{"compound": "reaction Al(dmap)* → Al* + dmap* on Ni(111)", "system": "dmap: 1-dimethylamino-2-propoxide", "method": "harmonic transition-state theory on optB88-vdW//rev-vdW-DF2", "remark": "the same calculation in rev-vdW-DF2 missed its lab check on barriers; DFT didn't follow the whole path", "base-10 logarithm of the forward reaction rate constant in s⁻¹ at 200 °C": -6.3, "base-10 logarithm of the forward reaction rate constant in s⁻¹ at 300 °C": -3.2, "base-10 logarithm of the forward reaction rate constant in s⁻¹ at 400 °C": -0.9, "base-10 logarithm of the per-site reverse rate constant in s⁻¹ at 300 °C and unit coverages": 8.0}
{"compound": "gaseous Se(SiH3)", "system": "name: (silyl)selenium", "method": "binary-encounter-Bethe (BEB) theory on Hartree-Fock orbitals with an ωB97M-V threshold", "remark": "not checked against measurements", "peak total electron-impact ionisation cross-section [Å²]": 8.54, "electron energy at the ionization cross section maximum [eV]": 58}
{"compound": "surface reaction Ti(NH)(ads) → TiN(ads) + H(ads) on TiN(100) with mixed N/Ti termination", "method": "harmonic transition-state theory on rev-vdW-DF2", "remark": "this method missed its lab check on barriers; the barrier may be too low, as DFT didn't follow the whole path", "base-10 logarithm of the forward reaction rate constant in s⁻¹ at 200 °C": 5.1, "base-10 logarithm of the forward reaction rate constant in s⁻¹ at 300 °C": 6.3, "base-10 logarithm of the forward reaction rate constant in s⁻¹ at 400 °C": 7.1, "base-10 logarithm of the per-site reverse rate constant in s⁻¹ at 300 °C and unit coverages": 11.5}
{"compound": "non-crystalline In-Zn oxide of metal composition In:Zn = 1:3", "system": "Zn atom (bonded to 4 O; 3.81 Å from the defect) at interstitial H (charge +1; as a hydroxyl; nearest metals Zn at 2.5 Å, Zn at 2.5 Å, Zn at 2.6 Å, Zn at 2.6 Å and Zn at 2.6 Å)", "method": "r2SCAN", "remark": "not checked against measurements; a learned potential made the glass; includes a lasting rearrangement of the glass; without the cell's charged background, about 0.2 eV higher per unit of positive charge; with the core hole its sign may differ", "Zn 1s binding energy shift without final-state effects, relative to the Zn average in the defect-free film [eV]": -0.35, "defect-induced initial-state shift in the Zn 1s binding energy of the same atom [eV]": 0.03}